Li3LaSb2 (P-3m1); HSE06; theoretical bandgap energy 0.41 eV
Li2CdF4 (C2/m); HSE06; theoretical bandgap energy 6.60 eV